DFT results

Compound; Symmetry; Case; Functional; Computed band-gap energy [eV]; observed
ordered CsCl0.5Br0.5; P4/mmm; (001) biaxial strain, ε = -3%; r2SCAN; 5.4; -
Sr2ZrSnO6; I4/m; uniaxial strain ∥ [001]: -0.8%; HSE06@PBE; 6.1; -
CdZn2O3; C2; on the lattice of MgZn2O3; PBE; 0.4; -
CrMn2; Fmmm; -; PBEsol; 0.0; -
Ti3Al; P63/mmc; +3.6% shear strain between [0001] and [1-100]; LDA; 0.0; unstrained Ti3Al (P63/mmc): band gap = 0 eV (metallic, no gap)
Ti2N2O; Cmc21; (010) biaxial strain, ε = +0.75%; GLLB-SC; 3.8; -
Ba2TiTaO6; P4/mmm; under biaxial strain of -3% in the (110) plane, other dimensions fixed; PBE; 0.0; -
K2PtH6 (potassium hexahydridoplatinate); Fm-3m; -; GW (G0W0@PBE); 6.4; -
Y3Sc2InN6; P2/m; +1.5% uniaxial strain along [100]; HSEsol; 1.5; -
ordered Ge0.5Si0.5O2; Cmmm; +1.5% [001]/[010] shear strain; GW (G0W0@PBE); 5.0; -
wurtzite BP; P63mc; -; r2SCAN+D3(BJ); 1.1; BP (zinc blende, F-43m): band gap = 2.0 eV
S (sulphur); Pm-3m; -; revPBE+D3(BJ); 0.0; S (native sulfur, Fddd): band gap = 2.6 eV (approximate)
Hf2ZrNbO8; Pmm2; under biaxial strain of +1.5% in the (001) plane, other dimensions fixed; PBEsol; 0.0; -
ordered HfS1.5Se0.5; -; isolated sheet; PBEsol; 0.7; -
PbTiO3 (lead titanium oxide); Pm-3m; in the PbHfO3 lattice; GW (G0W0@PBE); 2.8; -
YSi (yttrium monosilicide); Pm-3m; -; PBE; 0.0; YSi (Cmcm): band gap = 0 eV (metallic, no gap)